First-principles data

We ran r²SCAN+D3(BJ) on CaZn2S2Te [Imm2, No. 44] and found that its calculated min. direct gap is 1.258 eV.
We ran HSE on MnWO4 [P2/c, No. 13] (magnetic moments reversed on every other (100) plane) and found that its largest atomic spin magnetic moment is 4.481 Bohr magnetons. As measured, MnWO4 (P2/c) has an ordered moment of 4.42 μB (for Mn).